Calculated properties

We ran DFT-PBEsol on the (100) surface of Al6AsSb5 (space group C2) (6.4 Å film) and found that its surface energy per unit area is 0.67 J/m2.
When Fe substituting for Os in K2OsBr6 (space group I4/m) (1 in 4) is calculated with DFT-r2SCAN, the length of lattice vector a is 7.250 Å, the length of lattice vector c is 10.68 Å, the average of the 6 shortest interatomic distances from the doping site is 2.556 Å and the change in cell volume per atom is 0.908 %.
When BaMgCu (space group P4/nmm) is calculated with HSEsol, the average DOS within approximately ±0.4 eV of the Fermi level is 0.620 states/eV per atom.
When the (11-20) surface of BaAgBi (space group P-6m2) (9.7 Å film) is calculated with r2SCAN+SOC (remark: doubtful: it includes the strain energy of another functional's geometry), the surface energy per unit area is 0.63 J/m2.
We ran DFT (LDA) on a neutral Cu vacancy defect (Vac_Cu) (site 1 of 3) in Cu3 Ga4 In1 O8 (space group Pmm2, no. 25) (32-atom simulation cell, with respect to the elemental phases) (remark: doubtful: it includes the strain energy of another functional's geometry) and found that its energy of formation is 1.33 eV.
We ran r2SCAN+D3(BJ) on a 2D sheet of α-titanium trichloride (space group R-3, no. 148) (1-layer slab) and found that its thickness between the outermost atoms is 2.780 Å.
We ran HISS on the (11-20) surface plane of As2 Mg2 Sr1 (space group P-3m1, no. 164) (17.6 Å thick film) (remark: doubtful: it includes the strain energy of another functional's geometry) and found that its surface energy per unit area is 0.86 J/m2.
We ran DFT-r2SCAN on CsAgRuBr5Cl (space group P1) (remark: doubtful: it includes the strain energy of another functional's geometry) and found that its energy of mixing ΔE_mix (reference states: CsAgRuCl6 and CsAgRuBr6, both in space group P312) is -5.597 meV atom⁻¹.
We ran DFT-r2SCAN on a neutral P vacancy in V3P (space group Pm-3n) (32-atom cell, V-rich) and found that its energy of formation is 3.47 eV.
When ordered ZnGeSb0.5As1.5 (space group C2, no. 5) is calculated with DFT-PBEsol, the crystallographic density Dx is 5.432 g/cm³, the average nearest-neighbour interatomic distance is 2.462 Å, the length of lattice vector a is 12.76 Å, the length of lattice vector b is 5.765 Å, the length of lattice vector c is 5.783 Å and the lattice parameter β (conventional cell) is 116.5 degrees.
We ran DFT-PBEsol on a Na dopant on a Ca site (Na_Ca) in As2 Ca1 Co2 (space group Cmme, no. 67) (1 in every 6 substituted) and found that its average DOS within approximately ±0.4 eV of the Fermi level is 0.708 states/eV per atom, its spin polarization near the Fermi level is 5.84 %, its net magnetic moment of the simulation cell (spin only) is 2.576 Bohr magnetons and its maximum atom-resolved spin moment is 0.478 Bohr magnetons.
We ran PET-OMat-S (machine-learned potential) on C1 N1 Nb2 Ru2 (space group Imma, no. 74) and found that its vt (polycrystal) is 3.760 km s⁻¹ and its Debye temperature (elastic) is 540.4 K.